With rev-vdW-DF2, we obtain for SiH$_{2}$Cl$_{2}$* dissociation into SiH$_{2}$Cl* and Cl* on Si-terminated CoSi$_{2}$(111) with 5.4 preadsorbed Co atoms per nm² (1.12 nm² surface supercell) (remark: the barrier may be far too high, as the path may not begin at the reactant's lowest pose; the program warned about an electronic state) a Cl-Si bond length in the transition state (breaking bond) of 2.15 Å, a modulus of the imaginary harmonic frequency of the transition structure on a rigid slab of 99 cm⁻¹, a q$_{ads}$(TS), net Bader charge of -0.18 e and a ΔZPE‡ (forward) of 0.07 eV.